Relaxed structures from a DFT study of these cases:
- an O vacancy with added 2 H near the interface of SiO2 on the polar faces of 4H-SiC
- an O vacancy near the interface of SiO2 on the polar faces of 4H-SiC

They can include metastable forms and reference structures, such as a clean host or a free molecule. Learned potentials proposed many of the starting structures, and made any amorphous part.

A periodic cell (C91H10O62Si120), relaxed in r2SCAN:
283
Lattice="11.0972 0 0 -0.4268 11.089 0 -0.8096 0.6209 25.9901" pbc="T T T"
C 4.058 4.635 0.505
C 3.172 7.625 0.626
C 7.962 1.038 0.728
C 4.924 1.638 0.653
C 0.972 5.301 0.723
C 6.156 6.86 0.695
C 8.271 9.026 0.686
C 10.85 0.109 0.758
C 1.885 2.381 0.756
C 10.014 3.051 0.782
C 7.033 3.887 0.77
C 9.181 6.064 0.817
C 0.182 8.286 0.798
C 5.305 9.816 0.776
C 2.317 10.557 0.754
Si 3.622 2.899 1.238
Si 2.753 5.853 1.169
Si 6.596 2.172 1.341
Si 5.738 5.127 1.289
Si 7.852 7.32 1.345
Si 4.879 8.084 1.329
Si 1.895 8.816 1.339
Si 7.034 10.319 1.266
Si 1.459 0.659 1.374
Si 0.606 3.578 1.379
Si 8.737 4.314 1.388
Si -0.226 6.583 1.433
Si 9.981 9.496 1.368
Si 4.033 11.041 1.358
Si 9.633 1.362 1.49
C 2.753 5.84 3.123
C 6.597 2.147 3.229
C 3.621 2.896 3.162
C 5.731 5.107 3.19
C 7.877 7.316 3.228
C 4.881 8.069 3.212
C 1.907 8.801 3.227
C 7.037 10.308 3.186
C 4.037 11.032 3.237
C 1.471 0.665 3.255
C 9.605 1.384 3.325
C 0.622 3.606 3.258
C 8.738 4.351 3.259
C -0.219 6.568 3.285
C 10.001 9.517 3.251
Si 5.313 3.383 3.838
Si 2.343 4.123 3.82
Si 7.441 5.59 3.85
Si 4.452 6.337 3.82
Si 1.5 7.069 3.848
Si 6.595 8.567 3.833
Si 6.174 0.425 3.856
Si 3.187 1.174 3.853
Si 0.213 1.892 3.916
Si 8.301 2.628 3.886
Si 10.448 4.84 3.888
Si 9.584 7.8 3.884
Si 3.609 9.303 3.861
Si 0.621 10.022 3.874
Si 8.729 10.747 3.893
C 6.176 0.412 5.749
C 5.319 3.375 5.74
C 2.348 4.121 5.732
C 7.447 5.59 5.741
C 4.459 6.338 5.725
C 1.499 7.068 5.745
C 6.596 8.56 5.732
C 3.19 1.168 5.756
C 0.207 1.892 5.79
C 8.302 2.626 5.766
C 10.448 4.844 5.767
C 9.59 7.802 5.766
C 3.613 9.299 5.756
C 0.627 10.024 5.769
C 8.73 10.75 5.774
Si 1.488 0.663 6.401
Si 9.585 1.39 6.384
Si 6.591 2.132 6.376
Si 3.619 2.888 6.384
Si 0.645 3.624 6.38
Si 8.733 4.356 6.371
Si 5.736 5.106 6.359
Si 2.769 5.839 6.381
Si -0.211 6.573 6.37
Si 7.87 7.322 6.361
Si 4.891 8.061 6.369
Si 1.914 8.793 6.388
Si 10.017 9.526 6.396
Si 7.021 10.272 6.393
Si 4.043 11.021 6.388
C 8.739 4.353 8.248
C 5.735 5.107 8.243
C -0.204 6.577 8.246
C 7.87 7.326 8.236
C 1.488 0.665 8.291
C 9.586 1.386 8.256
C 6.589 2.123 8.258
C 3.622 2.881 8.284
C 0.652 3.623 8.258
C 2.768 5.837 8.28
C 4.895 8.058 8.265
C 1.916 8.792 8.279
C 10.021 9.53 8.279
C 7.023 10.274 8.285
C 4.043 11.016 8.285
Si 7.001 3.854 8.84
Si 9.171 6.108 8.829
Si 7.883 0.913 8.914
Si 4.891 1.646 8.94
Si 1.918 2.396 8.925
Si 10.047 3.102 8.851
Si 4.043 4.604 8.92
Si 1.062 5.342 8.912
Si 6.173 6.826 8.892
Si 3.198 7.561 8.919
Si 0.208 8.296 8.903
Si 8.308 9.039 8.901
Si 5.317 9.778 8.922
Si 2.341 10.518 8.918
Si -0.655 11.261 8.909
C 10.061 3.09 10.713
C 6.995 3.844 10.691
C 9.173 6.112 10.678
C 7.888 0.916 10.823
C 1.917 2.404 10.832
C 4.048 4.604 10.828
C 1.062 5.337 10.822
C 6.176 6.823 10.791
C 3.204 7.562 10.826
C 0.207 8.289 10.793
C 8.311 9.035 10.792
C 5.32 9.776 10.827
C 2.339 10.519 10.808
C -0.656 11.268 10.801
C 4.89 1.644 10.87
Si 8.742 4.348 11.11
Si 1.484 0.669 11.416
Si 5.781 5.085 11.401
Si -0.246 6.555 11.404
Si 7.894 7.292 11.394
Si 1.908 8.794 11.427
Si 10.027 9.535 11.4
Si 7.037 10.267 11.432
Si 9.597 1.419 11.454
Si 6.616 2.159 11.453
Si 3.611 2.895 11.504
Si 0.614 3.616 11.459
Si 2.775 5.838 11.461
Si 4.912 8.053 11.472
Si 4.035 10.992 11.488
C 8.749 4.332 12.835
C 1.49 0.672 13.274
C 5.826 5.07 13.285
C -0.273 6.527 13.307
C 7.914 7.261 13.292
C 1.892 8.791 13.304
C 10.033 9.55 13.27
C 7.045 10.261 13.307
C 9.595 1.445 13.43
C 6.631 2.169 13.385
C 0.575 3.62 13.412
C 2.794 5.852 13.367
C 4.931 8.044 13.419
C 4.038 10.975 13.418
C 3.592 2.914 13.466
Si 7.647 5.43 13.812
Si 6.208 0.407 13.95
Si 8.366 2.87 13.888
Si 10.206 4.785 13.861
Si 4.564 6.287 13.942
Si 1.433 7.066 13.906
Si 9.609 7.808 13.858
Si 0.631 10.04 13.897
Si 8.744 10.768 13.928
Si 3.176 1.143 13.973
Si 0.235 1.869 13.995
Si 5.355 3.4 13.975
Si 2.256 4.189 14.048
Si 6.678 8.519 13.968
Si 3.57 9.208 14.047
C 8.731 4.396 15.161
H 1.27 7.141 15.352
O 9.553 7.944 15.49
O 0.683 10.218 15.545
O 2.965 1.037 15.61
O 5.49 3.595 15.615
O 4.787 6.135 15.573
O 7.006 8.559 15.601
O 8.756 10.517 15.56
O 5.817 11.439 15.556
O 0.429 1.665 15.658
O 1.998 4.474 15.665
O 3.335 8.933 15.665
Si 8.502 9.012 16.136
Si 1.53 0.557 16.232
H 8.712 4.437 16.247
Si 5.169 4.882 16.549
H 10.277 1.766 17.041
Si 6.176 0.666 17.132
Si 2.39 5.123 17.107
O 2.424 6.742 17.115
Si 3.071 8.236 17.124
H 4.822 1.095 17.446
O 7.253 1.839 17.431
O 3.863 4.563 17.442
O 6.265 5.262 17.672
O 8.774 8.976 17.704
O 1.645 0.437 17.835
O 4.532 8.153 17.8
O 9.871 1.526 17.885
O 6.121 10.349 17.881
O 2.082 9.115 18.063
O 1.464 4.56 18.313
Si 8.502 2.183 18.399
O 8.683 3.8 18.549
Si 5.597 9.018 18.639
O 9 6.503 18.694
Si 8.417 8 18.936
Si 1.48 10.341 18.94
O 6.801 8.016 19.027
Si 5.878 5.118 19.277
O 2.975 2.662 19.466
O 5.478 3.572 19.526
Si 8.695 5.118 19.493
Si 1.813 3.755 19.684
H 4.83 6.037 19.711
O 0.069 10.05 19.669
O 8.146 1.487 19.813
O 5.045 1.07 19.919
O 4.881 9.489 20.002
O 7.23 5.337 20.143
Si 4.436 2.55 20.178
O 0.461 3.046 20.219
O 2.525 10.669 20.154
O 9.042 8.629 20.275
Si 4.1 10.768 20.565
O 9.767 4.92 20.678
Si 10.081 9.736 20.825
O 2.358 4.756 20.87
Si 8.663 1.212 21.303
Si -0.558 3.656 21.333
O 9.246 11.031 21.325
H 4.3 2.776 21.621
O 9.493 2.525 21.774
O 1.021 6.769 21.777
O -0.264 9.081 22.103
O 4.501 10.836 22.133
O 7.342 1.001 22.239
Si 1.611 5.318 22.197
O 0.381 4.277 22.525
Si 0.161 7.694 22.785
Si 5.615 11.564 23.069
O 9.941 6.834 23.22
O 2.519 5.554 23.517
O 5.234 1.573 23.905
O 8.839 4.463 24.097
O 1.115 7.957 24.073
O 4.067 3.703 24.216
O 6.134 10.608 24.247
O 9.793 2.041 24.323
O 5.075 5.981 24.311
O 3.933 8.175 24.263
O 6.682 8.228 24.278
O 2.409 10.125 24.335
O 8.691 10.393 24.324
O -0.002 11.217 24.334
O 2.61 1.585 24.367
Si 9.587 5.885 24.474
Si 3.664 5.185 24.609
Si 4.055 2.214 24.769
Si 5.319 7.506 24.817
Si 2.443 8.568 24.769
Si 7.306 9.666 24.819
Si 1.499 11.314 24.902
Si 9.634 11.626 24.885
Si 8.812 3.124 25.043
O 7.469 2.125 25.319
O -0.093 5.671 25.282
O 8.541 6.759 25.36
H 0.996 3.014 25.651
H 6.257 4.497 25.666
H -0.644 8.858 25.693
H 4.464 10.449 25.674

A periodic cell (C91H10O62Si120, charge +1, net moment 1 μB), relaxed in r2SCAN:
283
Lattice="11.0972 0 0 -0.4268 11.089 0 -0.8096 0.6209 25.9901" pbc="T T T"
C 4.058 4.635 0.498
C 4.924 1.639 0.646
C 3.174 7.627 0.617
C 10.851 0.109 0.75
C 7.964 1.04 0.717
C 1.885 2.383 0.749
C 0.97 5.3 0.71
C 6.158 6.861 0.687
C 8.274 9.027 0.678
C 2.318 10.559 0.745
C 10.014 3.05 0.773
C 7.033 3.887 0.762
C 9.184 6.062 0.803
C 0.185 8.288 0.789
C 5.306 9.818 0.768
Si 3.622 2.902 1.229
Si 2.755 5.858 1.159
Si 6.593 2.174 1.331
Si 5.736 5.129 1.28
Si 7.851 7.326 1.337
Si 4.879 8.087 1.319
Si 1.898 8.82 1.33
Si 7.034 10.321 1.255
Si 4.032 11.043 1.349
Si 1.459 0.66 1.365
Si 0.603 3.578 1.372
Si 8.736 4.313 1.379
Si -0.225 6.59 1.426
Si 9.98 9.5 1.36
Si 9.634 1.363 1.482
C 2.753 5.841 3.115
C 1.472 0.665 3.248
C 6.599 2.146 3.221
C 3.622 2.896 3.156
C 5.732 5.107 3.182
C 7.88 7.316 3.22
C 4.883 8.069 3.204
C 1.909 8.802 3.22
C 10.004 9.517 3.244
C 7.039 10.308 3.178
C 4.038 11.032 3.23
C 9.607 1.385 3.318
C 0.623 3.607 3.251
C 8.739 4.352 3.251
C -0.217 6.568 3.277
Si 6.174 0.426 3.849
Si 3.188 1.176 3.846
Si 5.313 3.384 3.831
Si 2.343 4.124 3.813
Si 7.44 5.591 3.843
Si 4.452 6.339 3.812
Si 1.502 7.072 3.842
Si 6.594 8.569 3.825
Si 0.214 1.893 3.909
Si 8.302 2.629 3.879
Si 10.448 4.841 3.881
Si 9.584 7.803 3.877
Si 3.61 9.305 3.854
Si 0.623 10.024 3.868
Si 8.73 10.748 3.886
C 6.177 0.411 5.743
C 3.192 1.167 5.75
C 5.32 3.375 5.733
C 2.35 4.121 5.726
C 7.449 5.59 5.735
C 4.461 6.338 5.718
C 1.501 7.069 5.738
C 6.597 8.56 5.725
C 3.615 9.298 5.75
C 0.209 1.892 5.785
C 8.304 2.626 5.76
C 10.45 4.844 5.76
C 9.592 7.802 5.76
C 0.629 10.024 5.763
C 8.732 10.749 5.768
Si 1.491 0.662 6.396
Si 9.588 1.39 6.379
Si 6.594 2.131 6.37
Si 3.621 2.886 6.379
Si 0.647 3.623 6.375
Si 8.736 4.355 6.365
Si 5.738 5.104 6.353
Si 2.771 5.838 6.376
Si -0.208 6.572 6.365
Si 7.873 7.32 6.355
Si 4.893 8.06 6.364
Si 1.916 8.792 6.383
Si 10.02 9.526 6.391
Si 7.024 10.271 6.388
Si 4.045 11.02 6.383
C 8.74 4.353 8.242
C 5.735 5.107 8.237
C -0.202 6.577 8.241
C 7.871 7.326 8.23
C 1.489 0.665 8.286
C 9.587 1.386 8.251
C 6.59 2.122 8.253
C 3.623 2.881 8.279
C 0.654 3.624 8.254
C 2.769 5.838 8.274
C 4.896 8.058 8.259
C 1.918 8.793 8.274
C 10.023 9.531 8.274
C 7.024 10.274 8.279
C 4.045 11.016 8.28
Si 10.05 3.101 8.85
Si 7.003 3.851 8.836
Si 9.174 6.108 8.825
Si 7.885 0.911 8.912
Si 4.893 1.645 8.938
Si 1.921 2.395 8.924
Si 4.045 4.602 8.917
Si 1.065 5.341 8.91
Si 6.175 6.824 8.889
Si 3.2 7.56 8.917
Si 0.211 8.294 8.9
Si 8.31 9.038 8.898
Si 5.319 9.777 8.92
Si 2.344 10.517 8.916
Si -0.651 11.26 8.907
C 10.063 3.089 10.711
C 6.995 3.843 10.686
C 9.174 6.113 10.673
C 7.889 0.916 10.819
C 1.918 2.404 10.827
C 4.05 4.604 10.823
C 1.064 5.338 10.818
C 6.177 6.823 10.785
C 3.205 7.562 10.822
C 0.208 8.289 10.789
C 8.312 9.034 10.787
C 5.321 9.776 10.823
C 2.34 10.519 10.804
C -0.656 11.269 10.796
C 4.891 1.644 10.866
Si 8.739 4.352 11.108
Si 1.483 0.671 11.416
Si 5.78 5.088 11.4
Si -0.247 6.556 11.405
Si 7.893 7.294 11.395
Si 1.908 8.795 11.428
Si 10.026 9.537 11.401
Si 7.036 10.269 11.432
Si 9.596 1.42 11.457
Si 6.615 2.16 11.455
Si 3.61 2.897 11.507
Si 0.614 3.619 11.463
Si 2.775 5.84 11.463
Si 4.912 8.055 11.474
Si 4.034 10.993 11.489
C 8.754 4.327 12.832
C 1.492 0.671 13.27
C 5.83 5.068 13.28
C -0.271 6.525 13.304
C 7.917 7.258 13.288
C 1.893 8.79 13.301
C 10.035 9.549 13.266
C 7.048 10.259 13.304
C 9.597 1.443 13.427
C 6.632 2.168 13.382
C 0.578 3.619 13.409
C 2.797 5.852 13.365
C 4.934 8.043 13.415
C 4.04 10.973 13.415
C 3.594 2.913 13.463
Si 7.648 5.429 13.813
Si 8.366 2.869 13.89
Si 10.207 4.786 13.863
Si 4.566 6.287 13.944
Si 1.433 7.067 13.908
Si 9.61 7.808 13.861
Si 0.632 10.041 13.899
Si 8.745 10.767 13.931
Si 6.209 0.407 13.953
Si 3.178 1.143 13.975
Si 0.237 1.869 13.998
Si 5.357 3.401 13.978
Si 6.679 8.519 13.97
Si 2.256 4.19 14.053
Si 3.571 9.207 14.051
C 8.73 4.397 15.159
H 1.269 7.141 15.354
O 9.554 7.944 15.489
O 0.683 10.221 15.543
O 2.967 1.035 15.607
O 5.495 3.597 15.612
O 4.793 6.135 15.569
O 7.009 8.557 15.598
O 8.757 10.515 15.558
O 5.817 11.436 15.555
O 0.434 1.668 15.656
O 1.995 4.477 15.663
O 3.334 8.929 15.663
Si 8.503 9.011 16.141
Si 1.532 0.558 16.235
H 8.711 4.44 16.245
Si 5.172 4.883 16.553
Si 6.176 0.663 17.136
H 10.287 1.788 17.058
Si 2.388 5.122 17.11
O 2.422 6.741 17.109
Si 3.071 8.234 17.128
H 4.82 1.092 17.443
O 7.254 1.838 17.426
O 3.862 4.56 17.436
O 6.267 5.264 17.671
O 8.775 8.976 17.706
O 1.647 0.439 17.835
O 4.534 8.149 17.796
O 9.868 1.522 17.885
O 6.121 10.344 17.878
O 2.082 9.117 18.059
O 1.464 4.555 18.312
Si 8.5 2.184 18.397
O 8.686 3.801 18.537
Si 5.598 9.013 18.64
O 9.003 6.503 18.688
Si 8.418 7.997 18.938
Si 1.479 10.341 18.941
O 6.802 8.012 19.025
Si 5.884 5.115 19.279
O 2.981 2.661 19.463
O 5.485 3.568 19.516
Si 8.7 5.117 19.486
Si 1.817 3.749 19.684
H 4.834 6.033 19.712
O 0.067 10.051 19.663
O 8.14 1.492 19.812
O 5.049 1.066 19.915
O 4.879 9.484 20.001
O 7.237 5.333 20.141
Si 4.443 2.548 20.173
O 0.467 3.038 20.221
O 2.524 10.668 20.154
O 9.042 8.628 20.277
Si 4.1 10.766 20.561
O 9.776 4.917 20.668
Si 10.079 9.739 20.821
O 2.361 4.754 20.868
Si 8.663 1.214 21.299
Si -0.555 3.654 21.328
O 9.245 11.034 21.322
H 4.308 2.775 21.617
O 9.493 2.527 21.773
O 1.024 6.772 21.771
O -0.262 9.088 22.1
O 4.499 10.835 22.131
O 7.344 1.002 22.24
Si 1.61 5.319 22.189
O 0.378 4.281 22.523
Si 0.163 7.7 22.773
Si 5.615 11.562 23.061
O 9.943 6.839 23.211
O 2.517 5.557 23.513
O 5.237 1.568 23.907
O 8.835 4.467 24.093
O 1.114 7.96 24.068
O 4.072 3.704 24.211
O 6.132 10.604 24.243
O 9.794 2.041 24.317
O 5.078 5.981 24.306
O 3.936 8.177 24.256
O 6.69 8.222 24.274
O 2.415 10.128 24.329
O 8.694 10.391 24.318
O 0 11.216 24.328
O 2.608 1.59 24.361
Si 9.588 5.887 24.457
Si 3.665 5.186 24.595
Si 4.055 2.215 24.757
Si 5.322 7.506 24.805
Si 2.445 8.57 24.755
Si 7.307 9.666 24.807
Si 1.501 11.316 24.889
Si 9.636 11.625 24.872
Si 8.812 3.124 25.032
O 7.469 2.125 25.314
O -0.095 5.679 25.277
O 8.551 6.764 25.357
H 0.997 3.016 25.643
H 6.257 4.497 25.657
H -0.641 8.859 25.684
H 4.466 10.45 25.665

A periodic cell (C91H10O62Si120, charge +4), relaxed in r2SCAN:
283
Lattice="11.0972 0 0 -0.4268 11.089 0 -0.8096 0.6209 25.9901" pbc="T T T"
C 4.049 4.635 0.513
C 3.164 7.628 0.627
C 8.239 9.044 0.633
C 10.834 0.116 0.738
C 7.948 1.038 0.716
C 4.901 1.648 0.654
C 0.96 5.306 0.718
C 6.141 6.859 0.691
C 2.302 10.553 0.74
C 1.873 2.383 0.752
C 10.002 3.058 0.769
C 7.022 3.888 0.765
C 9.163 6.069 0.813
C 0.164 8.288 0.785
C 5.295 9.82 0.759
Si 3.604 2.902 1.245
Si 2.742 5.855 1.167
Si 6.584 2.175 1.328
Si 5.73 5.127 1.291
Si 7.837 7.33 1.323
Si 4.87 8.087 1.324
Si 1.878 8.815 1.332
Si 9.959 9.501 1.339
Si 7.019 10.324 1.26
Si 4.016 11.039 1.346
Si 1.445 0.659 1.361
Si 0.595 3.581 1.372
Si 8.723 4.318 1.384
Si -0.241 6.585 1.425
Si 9.618 1.367 1.478
C 2.742 5.835 3.122
C 1.459 0.658 3.247
C 6.588 2.14 3.221
C 3.609 2.891 3.166
C 5.722 5.102 3.191
C 7.867 7.317 3.216
C 4.871 8.065 3.21
C 1.894 8.795 3.223
C 9.985 9.513 3.233
C 7.025 10.302 3.181
C 4.025 11.025 3.229
C 9.594 1.381 3.318
C 0.61 3.602 3.255
C 8.727 4.346 3.258
C -0.231 6.564 3.281
Si 6.162 0.418 3.842
Si 3.175 1.166 3.841
Si 5.304 3.376 3.829
Si 2.331 4.118 3.812
Si 7.433 5.588 3.837
Si 4.441 6.331 3.81
Si 1.488 7.062 3.838
Si 6.584 8.561 3.821
Si 3.597 9.295 3.849
Si 0.203 1.886 3.903
Si 8.291 2.622 3.875
Si 10.437 4.835 3.879
Si 9.572 7.796 3.868
Si 0.607 10.015 3.857
Si 8.719 10.741 3.878
C 6.166 0.399 5.747
C 5.311 3.362 5.74
C 2.34 4.108 5.734
C 7.44 5.579 5.741
C 4.451 6.324 5.725
C 1.49 7.055 5.745
C 6.587 8.546 5.732
C 3.181 1.153 5.755
C 0.199 1.88 5.789
C 8.295 2.614 5.766
C 10.441 4.833 5.769
C 9.581 7.791 5.764
C 3.603 9.284 5.756
C 0.617 10.011 5.766
C 8.722 10.738 5.771
Si 5.728 5.092 6.343
Si 7.863 7.308 6.346
Si 1.479 0.649 6.384
Si 9.578 1.377 6.366
Si 6.584 2.119 6.358
Si 3.611 2.874 6.368
Si 0.638 3.611 6.366
Si 8.726 4.343 6.356
Si 2.76 5.825 6.368
Si -0.218 6.562 6.357
Si 4.881 8.046 6.353
Si 1.903 8.779 6.373
Si 10.008 9.513 6.379
Si 7.012 10.258 6.373
Si 4.034 11.005 6.37
C 5.73 5.085 8.246
C 7.865 7.304 8.242
C 1.483 0.645 8.296
C 9.582 1.368 8.258
C 6.585 2.103 8.261
C 3.617 2.861 8.288
C 0.648 3.604 8.263
C 8.734 4.334 8.256
C 2.762 5.816 8.286
C -0.209 6.56 8.254
C 4.887 8.034 8.27
C 1.908 8.771 8.287
C 10.015 9.512 8.285
C 7.016 10.252 8.287
C 4.036 10.992 8.289
Si 10.044 3.084 8.835
Si 6.997 3.835 8.823
Si 9.168 6.088 8.818
Si 7.879 0.89 8.884
Si 4.886 1.623 8.912
Si 1.914 2.376 8.909
Si 4.039 4.583 8.904
Si 1.057 5.322 8.899
Si 6.167 6.801 8.875
Si 3.189 7.537 8.905
Si 0.2 8.277 8.893
Si 8.303 9.016 8.878
Si 5.309 9.75 8.898
Si 2.333 10.494 8.902
Si -0.658 11.241 8.888
C 10.063 3.069 10.721
C 6.996 3.82 10.697
C 9.175 6.088 10.686
C 7.888 0.883 10.825
C 1.918 2.377 10.843
C 4.048 4.576 10.84
C 1.059 5.314 10.835
C 6.174 6.789 10.802
C 3.195 7.53 10.839
C 0.196 8.27 10.82
C 8.307 9.006 10.799
C 5.312 9.736 10.837
C 2.33 10.486 10.82
C -0.656 11.245 10.81
C 4.891 1.61 10.871
Si 8.744 4.326 11.099
Si 1.485 0.646 11.405
Si 9.6 1.399 11.407
Si 6.618 2.134 11.402
Si 0.619 3.594 11.449
Si 5.778 5.053 11.393
Si -0.246 6.53 11.398
Si 7.893 7.258 11.371
Si 1.904 8.759 11.426
Si 10.015 9.52 11.38
Si 7.03 10.229 11.38
Si 4.025 10.955 11.443
Si 3.615 2.865 11.477
Si 2.77 5.805 11.454
Si 4.902 8.003 11.455
C 8.758 4.309 12.834
C 1.494 0.64 13.292
C 5.832 5.024 13.318
C -0.27 6.505 13.335
C 7.918 7.226 13.297
C 1.884 8.747 13.334
C 10.007 9.545 13.317
C 7.029 10.209 13.328
C 6.647 2.127 13.375
C 0.585 3.597 13.449
C 2.789 5.805 13.391
C 4.035 10.921 13.428
C 9.597 1.43 13.47
C 3.611 2.869 13.481
C 4.921 7.972 13.454
Si 6.186 0.38 13.776
Si 7.654 5.396 13.811
Si 9.605 7.781 13.834
Si 8.715 10.777 13.812
Si 3.184 1.106 13.948
Si 8.378 2.859 13.882
Si 10.211 4.763 13.869
Si 1.435 7.019 13.937
Si 6.659 8.432 13.945
Si 0.635 10.009 13.896
Si 0.253 1.851 14.006
Si 5.373 3.345 13.958
Si 2.284 4.136 14.043
Si 4.544 6.205 13.962
Si 3.565 9.135 14.053
C 8.729 4.371 15.169
H 1.323 7.057 15.41
O 9.579 7.993 15.481
O 3.059 0.948 15.622
O 5.588 3.445 15.65
O 4.707 5.928 15.641
O 6.968 8.439 15.62
O 0.665 10.177 15.551
O 5.775 11.439 15.59
O 0.489 1.647 15.68
O 2.171 4.363 15.724
O 3.376 8.845 15.699
O 8.34 10.576 15.794
H 5.309 0.464 15.972
Si 1.573 0.507 16.189
Si 8.441 8.846 16.184
H 8.714 4.407 16.256
Si 5.268 4.731 16.553
Si 7.077 11.284 16.67
O 7.782 1.672 17.198
Si 2.452 4.997 17.158
Si 3.149 8.179 17.169
H -0.433 1.853 17.313
O 2.749 6.574 17.274
O 3.973 4.054 17.578
O 6.212 5.251 17.743
O 8.817 8.924 17.72
O 6.474 10.284 17.738
O 1.254 11.476 17.785
O 4.602 8.312 17.876
O 10.213 1.609 18.137
O 2.062 8.992 18.063
O 1.496 4.523 18.348
Si 8.766 2.211 18.435
O 8.716 3.822 18.553
Si 5.771 9.092 18.622
O 9.055 6.501 18.683
Si 1.497 10.29 18.871
Si 4.292 2.984 18.982
Si 8.503 7.987 19.003
O 6.869 8.016 19.087
O 5.059 1.413 19.151
H 6.036 1.525 19.256
Si 5.935 5.342 19.385
O 2.855 2.645 19.498
Si 8.776 5.14 19.523
O 8.091 1.513 19.741
H 4.918 6.318 19.745
O 0.169 10.047 19.723
Si 1.718 3.795 19.798
O 5.359 3.836 19.757
O 5.184 9.929 19.864
O 2.669 10.821 19.891
O 7.314 5.393 20.18
O 0.412 3.049 20.299
O 9.12 8.655 20.298
Si 4.166 11.058 20.326
O 9.84 4.978 20.693
O 2.343 4.783 20.907
Si -0.954 9.775 20.875
O 9.272 11.101 21.219
Si 8.672 1.258 21.284
Si -0.565 3.713 21.438
O 9.43 2.603 21.723
O 0.993 6.8 21.784
O 4.511 11.477 21.795
O 7.365 1.121 22.195
O -0.255 9.129 22.158
Si 1.611 5.382 22.264
O 0.399 4.309 22.589
Si 0.142 7.714 22.832
Si 6.051 0.646 23.026
O 9.917 6.849 23.215
O 2.534 5.632 23.537
O 5.247 1.623 23.968
O 6.062 10.538 23.978
O 8.853 4.459 24.059
O 1.103 7.954 24.098
O 3.978 3.706 24.175
O 3.923 8.163 24.249
O 2.601 1.561 24.341
O 9.801 2.056 24.28
O 5.078 5.966 24.312
O 6.662 8.224 24.262
O 2.398 10.117 24.305
O 8.621 10.458 24.266
O -0.026 11.202 24.317
Si 9.566 5.89 24.479
Si 3.663 5.192 24.636
Si 7.245 9.696 24.748
Si 4.007 2.237 24.788
Si 5.31 7.495 24.819
Si 2.444 8.568 24.781
Si 1.479 11.299 24.89
Si 9.614 11.64 24.869
Si 8.818 3.127 25.032
O 7.493 2.093 25.299
O -0.107 5.687 25.271
O 8.501 6.738 25.353
H 0.99 3.019 25.646
H 6.254 4.505 25.66
H -0.655 8.853 25.68
H 4.454 10.45 25.654
